First-principles data

r²SCAN, averaged at 300 K gives wurtzite AlN (P63mc, hexagonal) a mean hole mass of 1.02 mₑ.